Simulation summary

* Si: the Si(001) surface with 2 Cl and 2 H added, structure bbcddf: PBEsol energy referenced to the starting point -1.30 eV